{"formula": "non-crystalline InGaZnO4 formed by cooling at 3 kelvin per picosecond", "case": "In atom (bonded to 6 O; 3.35 Å from the defect) at an O vacancy holding two H (charge 0; as two H on metals; the missing O was bonded to 2 In, 1 Ga and 1 Zn; nearest metals Ga at 1.7 Å, Zn at 2.0 Å, In at 2.2 Å, In at 2.6 Å and Zn at 3.3 Å)", "xc": "r²SCAN", "remark": "not checked against measurements; a learned potential made the glass; with the core hole its sign may differ", "initial-state contribution to the In 1s binding energy shift from the average over In atoms in the defect-free film [eV]": -0.10, "change in the atom's initial-state In 1s binding energy on introducing the defect [eV]": 0.07}